Q: What does PBEsol give for the (110) surface of NaSrAs (space group #216) (15.1 Å thick film)?
A: The calculated smallest direct gap is 1.094 eV.

Q: What does PBEsol give for a neutral vacant Bi site (next to 8 Bi, 2 Ca and 2 La) in CaLaBi₆ (space group #123) (supercell of 32 atoms) (remark: doubtful)?
A: The density of states within about 0.4 eV of the Fermi level is 0.585 states/eV per atom.

Task: estimate the r2SCAN+rVV10 result for a N substitutional on O (4-fold site) in La₂Ni₂O₅ (space group #15) (1-in-20 replacement).
Answer: net spin moment of the cell 7 μB and largest spin moment on one atom 1.548 μB

Q: What does r2SCAN give for the (001) surface of Au₂Al (space group #62) (4.4 Å thick film)?
A: The calculated band gap is 0.0 eV.
Experimentally, bulk Au2Al (phase not stated) has a band gap of 0 eV (metallic, no gap).

Task: estimate the PET-OMAD-S (machine-learned potential) result for Mg5Zr4 (space group I4/mmm).
Answer: volume 22 Å³ per atom

Q: What does OFR2 give for HfMoN (space group #129) (remark: doubtful: it includes the strain energy of another functional's geometry)?
A: The formation energy is -1.3 eV per atom.

Q: What does HSE06 give for a Bi substitutional on Se (next to 2 Mo and 1 Zr) in a sheet of ZrMoSe₄ (1-in-24 replacement) (remark: doubtful: a missing or small moment may come from starting with too little spin, or none)?
A: The calculated widest gap near the Fermi level is 0.295 eV and the calculated gap between filled and empty levels is 0.000 eV.

Task: estimate the LDA result for the (112̄0) surface of CsO₃Cl (space group #160) (12.7 Å thick film) (remark: doubtful: it includes the strain energy of another functional's geometry).
Answer: surface energy 0.2 J/m²

Task: estimate the HSE06 result for a (010) film of Ta2NbP (about 14 Å thick (on the ordered crystal's own axes), with Mo for the outermost Nb).
Answer: density of states within about 0.2 eV of the Fermi level 0.449 states/eV per atom

Q: What does r2SCAN give for a neutral Ta-on-Cr antisite in Ta₃Cr (space group #123) (32-atom host supercell, Cr-rich regime)?
A: The formation energy is 0.1 eV.

Q: What does r2SCAN give for a neutral Zn-on-Te antisite in Zn2SeTe (space group R3m) (28-atom cell, from the pure elements)?
A: The formation energy is 3.6 eV.

Q: What does HISS give for a Bi substitutional on Se (site 2 of 3) in a sheet of NiTa₂Se₆ (1-in-18 replacement)?
A: The density of states within about 0.4 eV of the Fermi level is 0.115 states/eV per atom.

Q: What does optB88-vdW give for a W substitutional on vanadium in HfVGa (space group #74) (1-in-12 replacement) (remark: doubtful: it includes the strain energy of another functional's geometry)?
A: The substitution energy is 0.3 eV.

Q: What does PBEsol give for CaPd₂PAs (space group #107) (remark: without LO-TO splitting)?
A: The highest zone-center phonon frequency is 349 cm⁻¹.

Q: What does PBEsol give for U₂Cu₄As₅ (space group #139)?
A: The density of states within about 0.4 eV of the Fermi level is 1.080 states/eV per atom, the spin polarisation near the Fermi level is 63.65 % and the largest spin moment on one atom is 1.602 μB.

Task: estimate the N12-SX result for a (110)-oriented film of K₂Li₂SnTe₄ (around 9 Å in thickness, indices relative to the ordered structure's axes, outermost Te exchanged for Se).
Answer: electron affinity 3.5 eV

Task: estimate the HSE06+D3(BJ) result for a Cd substitutional on Al in AlBNP (space group #160) (1-in-13 replacement).
Answer: calculated widest gap near the Fermi level 1.529 eV and calculated gap between filled and empty levels 0.000 eV

Q: What does HSE06 give for the (001) surface of YFeF₆ (space group #225) (4.1 Å thick film)?
A: The surface energy is 0.8 J/m².

Task: estimate the BEEF-vdW result for the (001) surface of Ni₂GaP (space group #14) (7.8 Å thick film).
Answer: density of states within about 0.2 eV of the Fermi level 0.556 states/eV per atom

Task: estimate the PBEsol result for an As substitutional on O (2-fold site) in InSeO₃F (space group #11) (1-in-12 replacement).
Answer: net spin moment of the cell 1 μB and largest spin moment on one atom 0.414 μB

Q: What does HSE06 give for Sc₂HfZr₂Co₂ (space group #1) (remark: doubtful: it includes the strain energy of another functional's geometry)?
A: The formation energy is 0.0 eV per atom.

Q: What does PBEsol give for a neutral vacant Tl site in Tl₂Au₄S₃ (space group #59) (supercell of 36 atoms) (remark: doubtful)?
A: The net spin moment of the cell is 0.086 μB and the largest spin moment on one atom is 0.016 μB.

Task: estimate the r2SCAN result for YMn₂Ge₂ (space group #69).
Answer: net magnetic moment 0.9 μB per atom

Q: What does r2SCAN give for a Pt substitutional on Au (next to 3 Bi, 2 In and 3 Sn) in Au₅In₅Sn₂Bi₃ (space group #160) (6.67% Pt doping)?
A: The lattice constant a is 4.690 Å, the lattice constant c is 60.49 Å, the mean distance from the doped site to its 8 nearest neighbours is 2.887 Å and the change in volume per atom is -0.791 %.

Q: What does LAK give for TiSn₃S₆Se₂ (space group #166)?
A: The calculated widest gap near the Fermi level is 0.849 eV and the calculated gap between filled and empty levels is 0.849 eV.

Q: What does r2SCAN give for a Ba substitutional on La in LaSbP₂ (space group #8) (16.7% Ba doping)?
A: The calculated gap between filled and empty levels is 0.000 eV.

Q: What does BEEF-vdW give for Y2PtCu4Ga3 (space group P-4m2)?
A: The density of states within about 0.4 eV of the Fermi level is 0.530 states/eV per atom.

Task: estimate the r2SCAN+SOC result for Nb₃Mo₄ (space group #148) (remark: doubtful: it includes the strain energy of another functional's geometry).
Answer: formation energy -0.1 eV per atom

Q: What does mBEEF give for Br substituting for Cl (3-fold site) in Y2NCl3 (space group Pbcn) (1 in 12) (remark: doubtful: it includes the strain energy of another functional's geometry)?
A: The substitution energy is 0.7 eV.

Q: What does LDA give for a neutral vacant Ba site (site 2 of 2) in Ba₂SrPbSe₄ (space group #10) (supercell of 32 atoms)?
A: The net spin moment of the cell is 0.003 μB and the largest spin moment on one atom is 0.000 μB.

Q: What does r2SCAN give for Gd substituting for Y in MgY2Ag5 (space group I4/mmm) (1 in 8)?
A: The density of states within about 0.4 eV of the Fermi level is 0.508 states/eV per atom, the spin polarisation near the Fermi level is 3.92 %, the net spin moment of the cell is 7.537 μB and the largest spin moment on one atom is 7.257 μB.

Task: estimate the HSE06 result for HgZn2S3 (space group R3m).
Answer: volume 22 Å³ per atom